First-principles data

the reaction OC(O)CHCO* → CHC(O)O* + CO* on Rh(100) by optB88-vdW//rev-vdW-DF2 (remark: not checked against measurements) → reaction energy (each species adsorbed separately) -0.42 eV
reaction Ir(C2H4)2(Cp)* + O* → Ir(cyclo[CCHCHCHCH])(C2H4)2* + OH* on Ir(211) by rev-vdW-DF2 (remark: this method puts whole depositions too far uphill; an adsorbate's ring lies on the surface, and has nearly left its metal) → reaction energy (each species adsorbed separately) -0.45 eV